DFT results

Calculations on a thin (110)-oriented layer of SnZnRhIr (about 9 Å thick, with Co for the outermost Ir) with v2-sregTM yield a magnetic moment of 0.14 μB/atom.